Calculated properties

| crystal | space group | case | method | remark | result |
|---|---|---|---|---|---|
| hexagonal WTaCu₂ | P-6m2, #187 | - | optB88-vdW | - | density of states within about 0.2 eV of the Fermi energy 0.698 states/eV per atom; average vF 4.638 10⁵ m/s |
| MoPt2Au2 | P-3m1 | - | SCAN | - | density of states within about 0.2 eV of the Fermi energy 0.798 states/eV per atom |
| hexagonal VWS₂Te₂ | P-6m2, #187 | - | HSE06 hybrid DFT | - | density of states within about 0.2 eV of the Fermi energy 0.369 states/eV per atom; spin polarisation of the electronic states near the Fermi level 35.93 %; maximum spin magnetic moment on a single atom 1.331 μB |
| cubic PtPb₂ | Fm-3m, #225 | constrained to the PtIn₂ lattice | DFT (PBEsol) | - | density of states within about 0.2 eV of the Fermi energy 0.401 states/eV per atom; average vF 9.275 10⁵ m/s |
| Ti4RhAg | P4/mmm | - | HSE06 hybrid DFT | - | density of states within about 0.2 eV of the Fermi energy 0.425 states/eV per atom |
| BaCu2As2 | P4/nmm | - | LDA (VWN) | - | density of states within about 0.2 eV of the Fermi energy 0.383 states/eV per atom |
| ScIrPdIn | I-4m2 | - | DFT-LDA | - | density of states within about 0.2 eV of the Fermi energy 0.368 states/eV per atom; average vF 5.890 10⁵ m/s |
| MnCo2Al | Fm-3m | +1.6% biaxial strain in the (001) plane | WC | - | density of states within about 0.2 eV of the Fermi energy 0.575 states/eV per atom; average vF 1.587 10⁵ m/s; spin polarisation of the electronic states near the Fermi level 78.63 %; maximum spin magnetic moment on a single atom 2.595 μB |
| Ge2Si2C | R3m | -1.2% biaxial strain in the (0001) plane | DFT (PBEsol) | - | density of states within about 0.2 eV of the Fermi energy 0.168 states/eV per atom; strain energy 2.216 meV/atom; half-trace of the in-plane stress tensor (compression negative) -1.538 GPa |
| orthorhombic MnZn₅ | Cmmm, #65 | - | LDA+SOC | - | density of states within about 0.2 eV of the Fermi energy 0.443 states/eV per atom; maximum spin magnetic moment on a single atom 2.676 μB; maximum absolute local orbital moment 0.020 μB |
| marcasite-type nickel diselenide | - | - | OFR2 | - | density of states within about 0.2 eV of the Fermi energy 0.613 states/eV per atom |
| cubic MgScPdIn | F-43m, #216 | - | rSCAN | - | density of states within about 0.2 eV of the Fermi energy 0.492 states/eV per atom; average vF 6.193 10⁵ m/s |
| tetragonal FeIrCu₂ | P4mm, #99 | - | TM | not the ground state | density of states within about 0.2 eV of the Fermi energy 0.902 states/eV per atom; average vF 3.258 10⁵ m/s; spin polarisation of the electronic states near the Fermi level 8.83 %; maximum spin magnetic moment on a single atom 2.561 μB |
| cubic PdSn₂ | Fm-3m, #225 | - | HSE06 hybrid DFT | - | density of states within about 0.2 eV of the Fermi energy 0.312 states/eV per atom; average vF 11.72 10⁵ m/s; Voigt–Reuss–Hill shear modulus 24.05 GPa; polycrystalline Young's modulus (Hill) 66.28 GPa; C11 124.0 GPa; C12 73.96 GPa |
| cubic LaYIrPd | F-43m, #216 | - | OFR2 | - | density of states within about 0.2 eV of the Fermi energy 0.563 states/eV per atom; average vF 5.722 10⁵ m/s |
| tetragonal Mg₂Pt₄Ag₂B | I4/mmm, #139 | - | vdW-DF2 | - | density of states within about 0.2 eV of the Fermi energy 0.274 states/eV per atom |
| cubic Gd₃AlC | Pm-3m, #221 | under biaxial strain of -3.6% in the (001) plane, other dimensions fixed | r2SCAN meta-GGA | - | density of states within about 0.2 eV of the Fermi energy 0.437 states/eV per atom; spin polarisation of the electronic states near the Fermi level -16.55 %; maximum spin magnetic moment on a single atom 7.023 μB; strain energy 39.71 meV/atom; half-trace of the in-plane stress tensor (compression negative) -7.973 GPa |
| hexagonal Ti₃Si₅ | P-62m, #189 | - | DFT (PBEsol) | - | density of states within about 0.2 eV of the Fermi energy 0.512 states/eV per atom |
| Ta5Mo | C2/m | - | HISS | - | density of states within about 0.2 eV of the Fermi energy 0.724 states/eV per atom |
| Pb2CdSnTe4 | P4mm | -2.4% biaxial strain in the (110) plane, other dimensions held | r2SCAN+SOC | - | density of states within about 0.2 eV of the Fermi energy 0.097 states/eV per atom; strain energy 14.88 meV/atom; half-trace of the in-plane stress tensor (compression negative) -3.284 GPa |
| cubic Pd₂AgZn | Fm-3m, #225 | 12 GPa | MS2 | - | density of states within about 0.2 eV of the Fermi energy 0.165 states/eV per atom; average vF 10.50 10⁵ m/s |
| tetragonal NbRuNiAl | I-4m2, #119 | - | HSE06 hybrid DFT | - | density of states within about 0.2 eV of the Fermi energy 0.109 states/eV per atom; Voigt–Reuss–Hill shear modulus 87.43 GPa; polycrystalline Young's modulus (Hill) 231.8 GPa; C11 279.1 GPa; C12 192.1 GPa; C13 184.3 GPa |
| orthorhombic W₂CuGa | Pmmm, #47 | - | HSE06 hybrid DFT | - | density of states within about 0.2 eV of the Fermi energy 0.365 states/eV per atom |
| V2Al | Cmcm | - | r2SCAN+D3(BJ)-ATM | - | density of states within about 0.2 eV of the Fermi energy 0.807 states/eV per atom |
| rhombohedral Zn₃Si₅ | R-3m, #166 | constrained to the Zn₃Ga₅ lattice | HSE06 hybrid DFT | - | density of states within about 0.2 eV of the Fermi energy 0.356 states/eV per atom |
| orthorhombic IrRh₂Al₃ | Cmmm, #65 | - | vdW-DF3-opt2 | - | density of states within about 0.2 eV of the Fermi energy 0.350 states/eV per atom |
| hexagonal Ni₂Co₃Pd | P-6m2, #187 | -0.5% isotropic strain within the (11-20) plane | HISS | doubtful: the run may have ended in a false, metastable or unconverged electronic or spin state | density of states within about 0.2 eV of the Fermi energy 0.265 states/eV per atom; spin polarisation of the electronic states near the Fermi level -11.65 %; maximum spin magnetic moment on a single atom 2.255 μB; strain energy -100.1 meV/atom; half-trace of the in-plane stress tensor (compression negative) 2.282 GPa |
| trigonal HfTaNbC₃ | P3m1, #156 | - | HSEsol+SOC | - | density of states within about 0.2 eV of the Fermi energy 0.217 states/eV per atom |
| tetragonal InBi (indium monobismuthide) | P4/nmm, #129 | - | DFT (PBEsol) | - | density of states within about 0.2 eV of the Fermi energy 0.269 states/eV per atom; average vF 6.650 10⁵ m/s |
| tetragonal NbPt₂Al | P4/mmm, #123 | - | AM05 | - | density of states within about 0.2 eV of the Fermi energy 0.652 states/eV per atom; average vF 4.163 10⁵ m/s |
| tetragonal InAuSn | I4/mmm, #139 | - | vdW-DF3-opt2 | - | density of states within about 0.2 eV of the Fermi energy 0.446 states/eV per atom |
| cubic Nb₃W | Pm-3n, #223 | - | optB88-vdW | - | density of states within about 0.2 eV of the Fermi energy 1.239 states/eV per atom |